First-principles data

With HSE06, we obtain for a Ti$_{\mathrm{V}}$ center in Ta$_{2}$Nb$_{3}$VC$_{3}$ [P3m1, No. 156] (substitution level 1/4) a DOS near E$_{F}$ (about ±0.4 eV) of 0.240 states/eV per atom.